Calculated properties

MnInO3 (P63cm) was studied in r2SCAN+U and HSE06, where its highest polar longitudinal frequency equals 739 cm-1.
monoclinic Cu1 Nb3 O8 (P2₁/c, monoclinic) was studied in DFT (r2SCAN), where its highest polar longitudinal frequency equals 849 cm-1.